DFT results

Q: What does r2SCAN give for delafossite ScCuO2 [R-3m] (remark: doubtful)?
A: The harmonic average of the effective mass of holes over crystal directions is 0.995 m_0.

Task: estimate the TASK result for Cu2ZnTiS4 [I-4].
Answer: harmonic average of the effective mass of holes over crystal directions 1.324 m_0

Task: estimate the HSE06+D3 result for C$_{14}$H$_{14}$Cl$_{2}$ZnN$_{2}$O [P$\bar{1}$, No. 2] (cell parameters taken from C$_{14}$H$_{14}$Cl$_{2}$HgN$_{2}$O) (remark: doubtful).
Answer: harmonic average of the effective mass of holes over crystal directions 2.459 m_0

Task: estimate the r²SCAN+D3(BJ) result for Hf2ZrSnS8 [P-1] (P-1 order).
Answer: harmonic average of the effective mass of holes over crystal directions 0.820 m_0 and energy relative to the C2/m ordering 2.390 meV atom⁻¹

Q: What does PBEsol give for LiCd$_{2}$InSe$_{4}$ [I$\bar{4}$2m, No. 121] (ε$_{biax}$ = +3% in the (001) plane, all other strains zero)?
A: The harmonic average of the effective mass of holes over crystal directions is 0.316 m_0, the elastic strain energy is 11.82 meV atom⁻¹ and the half-trace of the in-plane stress tensor (compression negative) is 2.235 GPa.

Task: estimate the r²SCAN+rVV10 result for Rb$_{2}$Pb$_{2}$AsP [R3m, No. 160] (cell parameters taken from Cs$_{2}$Pb$_{2}$AsP).
Answer: harmonic average of the effective mass of holes over crystal directions 0.489 m_0

Q: What does rev-vdW-DF2 give for As$_{2}$S$_{2}$Se [R3m, No. 160] ((0001) biaxial strain, ε = +0.5%) (remark: doubtful)?
A: The harmonic average of the effective mass of holes over crystal directions is 0.534 m_0.

Q: What does r2SCAN give for Pb2CdSnSe4 [R3m]?
A: The harmonic average of the effective mass of holes over crystal directions is 0.259 m_0.

Q: What does SG4 give for C$_{6}$H$_{6}$N$_{2}$O$_{2}$Se [P$\bar{1}$, No. 2]?
A: The harmonic average of the effective mass of holes over crystal directions is 3.060 m_0.

Q: What does rev-vdW-DF2 give for Sn$_{2}$S$_{3}$Se [P3m1, No. 156] ((0001) biaxial strain, ε = +1%)?
A: The harmonic average of the effective mass of holes over crystal directions is 0.464 m_0, the elastic strain energy is 2.020 meV atom⁻¹ and the half-trace of the in-plane stress tensor (compression negative) is 1.331 GPa.

Task: estimate the HISS result for C4H12Br4FeP [F-43m] (at 0.5 GPa).
Answer: harmonic average of the effective mass of holes over crystal directions 1.003 m_0 and largest local spin magnetic moment μ$_{spin}$ 4.067 Bohr magnetons

Q: What does SCAN+rVV10 give for NaIn3Sb2Te2 [P-4m2] (remark: doubtful: the gap is so narrow that the bands may be inverted)?
A: The harmonic average of the effective mass of holes over crystal directions is 0.119 m_0.

Q: What does PBEsol give for Rn [Fm$\bar{3}$m, No. 225]?
A: The harmonic average of the effective mass of holes over crystal directions is 1.554 m_0.

Task: estimate the LDA result for 8H-ZnS [P63mc] (+2.4% biaxial strain in the (11-20) plane, other dimensions held).
Answer: harmonic average of the effective mass of holes over crystal directions 0.391 m_0
Experimentally, unstrained ZnS (wurtzite, P63mc) has a hole mass of 0.6 m_e.

Task: estimate the PBEsol+U+SOC result for 1T-Sc$_{2}$CCl$_{2}$ [P$\bar{3}$m1, No. 164] (remark: doubtful: the result may have an error that comes from the set-up or the analysis).
Answer: harmonic average of the effective mass of holes over crystal directions 1.054 m_0

Task: estimate the r²SCAN+D4 result for B6NP5 [Pmm2] (-3% biaxial strain in the (001) plane).
Answer: harmonic average of the effective mass of holes over crystal directions 0.323 m_0 and median optical excitation energy 6.845 eV

Task: estimate the r²SCAN+D4 result for C16H28CuN2O2 [C2/c] (-2.25% biaxial strain in the (100) plane, other dimensions held) (remark: doubtful).
Answer: harmonic average of the effective mass of holes over crystal directions 5.689 m_0

Task: estimate the r2SCAN result for Ga$_{4}$AlPN$_{6}$ [R3, No. 146] (cell parameters taken from Ga$_{4}$AlBN$_{6}$) (remark: doubtful).
Answer: harmonic average of the effective mass of holes over crystal directions 4.609 m_0

Q: What does r2SCAN give for Pb2Hg2SeTe3 [Cm] (remark: doubtful: the gap is so narrow that the bands may be inverted)?
A: The harmonic average of the effective mass of holes over crystal directions is 0.560 m_0.

Q: What does PBEsol give for SrGeN$_{2}$O$_{8}$ [C2/m, No. 12] (remark: doubtful)?
A: The harmonic average of the effective mass of holes over crystal directions is 2.036 m_0.

Task: estimate the r²SCAN+D3(BJ) result for C$_{4}$H$_{8}$N$_{2}$O$_{3}$ [P2$_{1}$, No. 4].
Answer: harmonic average of the effective mass of holes over crystal directions 2.357 m_0

Q: What does r²SCAN+D3(BJ) give for Y$_{3}$InTe$_{6}$ [R3m, No. 160]?
A: The harmonic average of the effective mass of holes over crystal directions is 0.607 m_0.

Task: estimate the rVV10 result for C$_{10}$H$_{18}$Br$_{2}$N$_{4}$Se$_{2}$Sn [P$\bar{1}$, No. 2] (remark: doubtful).
Answer: harmonic average of the effective mass of holes over crystal directions 2.546 m_0

Task: estimate the rev-vdW-DF2 result for lead oxalate [C2/c, No. 15].
Answer: harmonic average of the effective mass of holes over crystal directions 1.714 m_0

Q: What does PBEsol give for MgPb$_{4}$SSe$_{4}$ [I4/m, No. 87] ((001) biaxial strain, ε = +1%)?
A: The harmonic average of the effective mass of holes over crystal directions is 0.180 m_0, the elastic strain energy is 2.165 meV atom⁻¹ and the half-trace of the in-plane stress tensor (compression negative) is 1.383 GPa.

Q: What does r²SCAN+D4 give for C$_{2}$H$_{6}$N$_{10}$O$_{2}$ [P$\bar{1}$, No. 2] (ε$_{biax}$ = +2% in the (001) plane, all other strains zero) (remark: doubtful)?
A: The harmonic average of the effective mass of holes over crystal directions is 6.759 m_0.

Q: What does r2SCAN give for BaCa2InO4F [I4/mcm] (on the lattice of BaCa2GaO4F)?
A: The harmonic average of the effective mass of holes over crystal directions is 1.073 m_0.

Task: estimate the BEEF-vdW result for KPH [P1, No. 1].
Answer: harmonic average of the effective mass of holes over crystal directions 2.301 m_0

Task: estimate the PBEsol result for Na$_{2}$Ga$_{2}$SeTe$_{3}$ [Fmm2, No. 42] ((010) biaxial strain, ε = -2.4%).
Answer: harmonic average of the effective mass of holes over crystal directions 0.452 m_0, elastic strain energy 7.077 meV atom⁻¹ and half-trace of the in-plane stress tensor (compression negative) -1.751 GPa

Task: estimate the PBEsol result for AgCd$_{2}$GaS$_{4}$ [Pmn2$_{1}$, No. 31] ((001) biaxial strain, ε = -4.5%).
Answer: harmonic average of the effective mass of holes over crystal directions 0.358 m_0, elastic strain energy 30.70 meV atom⁻¹ and half-trace of the in-plane stress tensor (compression negative) -4.624 GPa

Q: What does EV93 give for RbGaBr$_{6}$ [P1, No. 1] (remark: doubtful)?
A: The harmonic average of the effective mass of holes over crystal directions is 3.415 m_0.

Task: estimate the PBEsol result for InBiTa$_{2}$O$_{8}$ [I$\bar{4}$, No. 82] (cell parameters taken from InBiV$_{2}$O$_{8}$).
Answer: harmonic average of the effective mass of holes over crystal directions 2.783 m_0